formula	symmetry	theory	remark	formation energy [eV atom⁻¹]
Au2 Br3 I1 K6	C2	WC	doubtful: it includes the strain energy of another functional's geometry	-1.21